Simulation summary

According to HSE06 on r²SCAN geometries, an O atom (bonded to 2 Ga and 1 Zn; 3.98 Å from the defect) at an O vacancy (charge +2; the missing O was bonded to 1 Ga and 3 Zn; nearest metals Ga at 2.1 Å, Zn at 2.2 Å, Zn at 2.3 Å, Zn at 2.4 Å and Zn at 3.7 Å) in amorphous Ga-Zn oxide (Ga:Zn = 1:1) (remark: such values missed their lab check; a learned potential made the glass) has a ¹⁷O quadrupole coupling C_Q (eQV_zz/h) of 5.53 MHz.

According to r2SCAN, an In atom dissolved interstitially in amorphous Ta39Al14N47 (geometry-optimized from the largest cavities, site average) (remark: a learned potential made the glass) has a Q_B(In), relaxed site of 0.15 e, an In Bader volume at the local minimum of 19.1 Å³, an In magmom, relaxed site of 0 μ_B and a nearest-neighbour distance from In at its equilibrium position of 2.32 Å.

At the RPBE at r²SCAN's lattice level, a W_Hf-H_i pair in ordered Hf0.5Zr0.5O2 (Pc) (orthorhombic (polar), alternately stacked (001) planes of Hf and Zr, defect charge -1, C1 point symmetry) shows a bond length r(H–W) in the defect centre of 1.716 Å.

At the TASK level, Ge_i near the HfO2/SiO2/Si0.75Ge0.25(001) interface (Si0.75Ge0.25 strained to Si) (1.4 Å into the amorphous SiO2 from interface 4, the lower (001) face of Si0.75Ge0.25 against SiO2, bonded to 3 O at charge +2, bonded to 1 H + 1 O + 2 Si at charge 0) (remark: one site in one model; one charge is only metastable; the defect moves or rebonds away from this site; not converged with the cell's size; the same calculation in HSE06 missed its lab check) shows a (+2/0) charge transition level above the VBM of Si0.75Ge0.25 of -1.35 eV.

According to HSE06, a Si atom (bonded to 3 Si at 2.35 to 2.51 Å; 2.0 Å from the defect's centre; 6.2 Å into the Si from the interface) at a Si vacancy (charge 0; 7.7 Å into the Si from the interface) in a stack of SiO2 on Si(001) under 1.5% biaxial compression (remark: one small model of the interface) has a ground-state intrinsic atomic orbital charge q_IAO of Si of 0.00 e.

At the r2SCAN level, rutile GeO2 (P42/mnm) with W on 4.17% of the Ge sites (1.5×10²¹ cm⁻³) (periodic array of neutral dopants, at the undoped r2SCAN lattice, site symmetry mmm, no spin-orbit coupling) (remark: not checked against measurements; another form is close in energy, and other methods may prefer it; dopant states pin the Fermi level, so the carrier count is an estimate) shows a band-center energy of the second-lowest W d level in the minority-spin conduction band, referenced to the VBM of 4.53 eV, a second-lowest minority-spin W d conduction-band level, bottom above the VBM of 4.37 eV, an upper edge of the second-lowest minority-spin W d level in the conduction band relative to the VBM of 4.76 eV, a filling of the second-lowest minority-spin W d level in the conduction band of 0.0 % and an on-site W weight of the 2nd-lowest minority-spin W d state in the CB of 66 %.

According to RPBE on r²SCAN geometries, Zn_i diffusion in niobium disilicide (P6_222) (remark: not checked against measurements) has an E_m along [100] of 0.65 eV, an activation energy for migration in three dimensions of 0.97 eV and a dissolution energy of Zn at the rate-limiting saddle point (reference: bulk zinc) of 4.06 eV.

According to LAK with a full core hole on r²SCAN geometries, an O atom (neighbours Zn at 2.03 Å (which has 5 O), In at 2.14 Å (6 O), Zn at 2.15 Å (4 O), In at 2.19 Å (5 O)) in amorphous In-Zn oxide (In:Zn = 1:2) (defect-free, quenched sample 4, 1 eV broadening, energy scale calibrated to ZnO's measured peak) (remark: such values missed their lab check; a learned potential made the glass) has an O K-edge absorption onset at a cross section of 0.25 Mb of 531.45 eV, an O K-edge XAS centroid (528–548 eV) of 538.38 eV, an E_peak (O K-edge XAS, peak 1 of 2) of 533.7 eV and a hν at the 2nd of 2 O K-edge absorption maxima of 539.3 eV.

At the r²SCAN+rVV10 level, the band of the skeletal bend at N bonded to two C and two Ru (mixed with the antisymmetric Ru-N stretch of N bonded to two C and two Ru; skeletal bend at Ru bonded to N and 9 Ru; the lower in wavenumber of 2 such; one mode per cell) at the reacting site before the step SiMe3* → SiMe2* + Me* (earlier: SiMe3(NMe2) dissociates at its bond to NMe2) on bare Ru(0001) (1.0 nm² cell) (remark: not checked against measurements) shows an integrated IR absorption intensity per cell, polarised along the surface normal of 0.0 km/mol.

At the RPBE level, P on Pt's site in Pt (Fm-3m) (remark: the same calculation in PBEsol missed its lab check) shows a lowest principal value of the force dipole tensor (positive when it dilates the crystal) of 0.5 eV, an intermediate eigenvalue of the elastic dipole tensor (positive for lattice expansion) of 0.5 eV and a largest principal value of the elastic dipole tensor (positive for lattice expansion) of 3.2 eV.

At the r²SCAN+rVV10//rev-vdW-DF2 level, splitting of CCH2CH2CCCHCHC* into CCH2CH2C* and CCHCHC* on the (111) face of iridium with preadsorbed nitrogen at 3.9 × 10¹⁴ cm⁻² (supercell area of 1.03 nm²) (remark: not checked against measurements) shows a reaction energy for separately adsorbed reactants and products of -0.03 eV.

At the HSE06//r²SCAN+rVV10 level, the removal of one surface atom as GaH3(g) on initially bare GaAs(110), after adsorbing 17.7 H per nm² (1.35 nm² cell) (remark: not checked against measurements; a rebuilt layer, which a real surface needn't reach; an upper bound) shows a removal energy at the easiest site found, with any ligands taken from the surface of 2.38 eV.

At the PBE0-D3(BJ)/SMD//B3LYP-D4 level, the aqueous cleavage of the Si-O bond of Si-OH at a bridgehead of the cage Si(OSiH2O)3SiH (a cluster model of SiO2) by water (3 additional explicit water molecules, pure water, associative mechanism) (remark: this method missed its lab check) shows a free energy of activation ΔG_act (25 °C, max. rise from reactants or any prior minimum) of 81.5 kJ/mol and a log10 of the Eyring rate constant per bond (s⁻¹) in pure water at 25 °C of -1.5.

At the r²SCAN ΔSCF level, an N atom (bonded to 6 Ti at 2.08 to 2.25 Å; 2.8 Å from the defect's centre; 4.4 Å into the electrode from the electrode's other outer plane) at an N vacancy (4.4 Å into the electrode from the electrode's outer plane) in a stack of monoclinic HfO2(010) slab contacted on both sides by TiN(001), with a surplus of 7.5 O atoms nm⁻² (remark: atoms' shifts narrowly missed their lab check; one small model of the interface) shows a Fermi-level-referenced N 1s binding energy (calibrated with one measured line) of 397.00 eV and a N 1s BE shift vs. the mean BE inside the defect-free electrode of -0.06 eV.

According to r²SCAN+rVV10, the reaction OH* + EtOH → OEt* + H2O (surface group's replacement) on hydroxylated (001) surface of anatase TiO2, bearing 4.7 terminal OH groups per square nanometre (1.28 nm² supercell) has a change in activation energy on including ZPE, with the adsorbed state as the initial state of -0.10 eV, a ZPE correction to the transition state energy, referenced to the separated reactants of -0.03 eV, a ZPE contribution to the adsorption energy of the precursor state before reaction of 0.07 eV and a zero-point vibrational energy (ZPVE) correction to the reaction energy between separated reactants and separated products of -0.04 eV.

According to HISS, Cr on Si's site in Si2N2O (Cmc21) (net spin 2 μB at charge 0 and 3 μB at charge -1) (remark: such values missed their lab check) has a reorganisation energy λ for q = 0, starting at the q = -1 equilibrium geometry of 1.25 eV, a Huang–Rhys S of the final charge state 0 after a vertical transition at the geometry of charge state -1 of 24, an effective vibrational energy ħΩ of the charge 0 state along the 0/-1 configuration coordinate of 46 meV, a reorganisation energy λ for q = -1, starting at the q = 0 equilibrium geometry of 1.25 eV, a Huang–Rhys S of the final charge state -1 after a vertical transition at the geometry of charge state 0 of 24 and an effective vibrational energy ħΩ of the charge -1 state along the 0/-1 configuration coordinate of 46 meV.

According to r2SCAN, a B_Ga-Mn_Ga pair in gallium nitride (charge -1, C1 symmetry, local vibrational mode: the 3rd highest of 7, mostly of atoms other than the defect's B, in a phonon gap) has a fraction of the mode's kinetic energy on one N atom 1.58 Å from the defect B atom of 0.23, a fractional contribution to the mode kinetic energy from a N atom in the neighbourhood of the defect of 0.18, a fraction of the mode's kinetic energy on one N atom 1.66 Å from the defect B atom of 0.15, a fraction of the mode's kinetic energy on one N atom 1.69 Å from the defect B atom of 0.12, a fraction of the mode's kinetic energy on one N atom 1.71 Å from the defect B atom of 0.08 and a fractional contribution to the mode kinetic energy from a Mn atom in the neighbourhood of the defect of 0.03.

According to HSE06 on r²SCAN geometries, a Zn atom (bonded to 5 O at 1.97 to 2.26 Å) in non-crystalline In–Ga–Zn oxide with [In]:[Ga]:[Zn] = 5:1:3 (pristine structure from quench run 6) (remark: such values missed their lab check; a learned potential made the glass) has a ⁶⁷Zn quadrupolar coupling constant C_Q of 22.6 MHz.

At the r²SCAN+rVV10 level, the reaction O-Si(SiCl3)Cl2* + H2O + NH3 → O-Si(SiCl3)Cl(OH)* + NH3·HCl (co-reactant's ligand exchange; following O-H* + Si2Cl6 → O-Si(SiCl3)Cl2* + HCl; the grafted Si is bonded to one O of the surface; SiCl3 = trichlorosilyl) on α-cristobalite SiO2(101) with 4.9 single silanols per nm² (1.63 nm² cell) shows a Hirshfeld charge at the TS geometry of the Cl atom taking part in the reaction of -0.08 e, a Hirshfeld charge at the TS geometry of the O atom taking part in the reaction of -0.22 e, a Hirshfeld charge at the TS geometry of the H atom taking part in the reaction of 0.10 e and a Hirshfeld charge at the TS geometry of the N atom taking part in the reaction of -0.20 e.

According to r2SCAN, polar orthorhombic HfO2 doped with 6.25% La (cation-site basis) with both compensating (1.56%) and uncompensated (3.12%) vacancies on the O sites (fully relaxed, one Hf30La2O61 SQS, uniform switching through the tetragonal P4_2/nmc structure) (remark: not checked against measurements; an electronic state is unsure; the tetragonal structure is distorted) has an end-point energy difference of the switching path (final minus initial) at fixed dopant arrangement of 62.4 meV per formula unit and a c-axis spontaneous polarization, half the polarization change on switching of 42.1 μC/cm2.

According to ωB97M-V/SMD//B3LYP-D4, Zr–O bond cleavage in Zr(OH)3-OZr(OH)3 (a cluster model of ZrO2) by OH⁻ in aqueous solution (explicit solvation by 4 extra waters, 1 molar etchant, hydrolytic mechanism) (remark: this method missed its lab check; includes the metal's uptake of water; the metal may hold too few waters; forms with a further bridge, which can be much lower, were left out) has a free energy of the pre-reaction complex with respect to the isolated reactants at 25 °C of -125.4 kJ/mol, a free energy change from the separate reactants to the Zr-O bond-breaking transition state at 25 °C of -79.6 kJ/mol and a Gibbs free energy change from the separated reactants to the product complex at 25 °C of -108.9 kJ/mol.

According to ωB97M-V/SMD//B3LYP-D4, the aqueous reaction Si(NH2)3-NH2 + OH⁻ (Si–N scission, SiN_x cluster model) (no additional explicit waters, 1 M etchant, associative pathway) (remark: this method missed its lab check; with so few waters the separated reactants lie too high, so the etchant seems too reactive) has a free energy of the pre-reaction complex with respect to the isolated reactants at 25 °C of 16.2 kJ/mol, a Gibbs energy of activation Δ‡G for TS1 measured from the isolated reactants (formation of the Si-O bond, 25 °C) of 54.3 kJ/mol, a ΔG of the adduct intermediate with respect to the separate reactants at 25 °C of 26.7 kJ/mol, a ΔG_TS2 (Si-N breaking + H transfer, T = 25 °C, relative to the free reactants) of 78.5 kJ/mol and a Gibbs free energy change from the separated reactants to the product complex at 25 °C of -45.1 kJ/mol.

At the LAK on r²SCAN geometries level, an O atom (bonded to 3 Ga; 3.75 Å from the defect) at an O vacancy (charge 0; the missing O was bonded to 2 Ga and 1 Zn; nearest metals Ga at 1.6 Å, Ga at 1.7 Å, Zn at 2.6 Å, Ga at 3.0 Å and Ga at 3.3 Å) in amorphous Ga-Zn-O with Ga:Zn = 5:1 (remark: such values missed their lab check; a learned potential made the glass) shows a ¹⁷O quadrupole coupling C_Q (eQV_zz/h) of 5.08 MHz.

According to LAK on r²SCAN geometries, an In atom (neighbours O at 2.09, 2.11, 2.16 and 2.28 Å; nearest metal Ga at 2.81 Å; 3.17 Å from the defect) with the most spin in its sphere at an O vacancy (charge +1; the missing O was bonded to 2 In, 1 Ga and 1 Zn; nearest metals Ga at 2.2 Å, Zn at 2.2 Å, In at 2.4 Å, In at 2.7 Å and In at 3.2 Å) in amorphous In-Ga-Zn oxide (In:Ga:Zn = 2:1:1) (remark: a learned potential made the glass; this form is never the stable one in HSE06) has a spin-up minus spin-down s-electron count in the atomic PAW sphere of 0.131 electrons, a p spin population ρ_p inside the atom's PAW sphere of 0.078 electrons and a local d spin magnetization in the PAW sphere of -0.001 electrons.